Simulation summary

C10H6Te2 [P-1] / HSE06+D3 / theoretical energy band gap: 2.8 eV
Cr2OSeBr2 [Pmmn], at 1 gigapascals / r²SCAN / theoretical energy band gap: 0.5 eV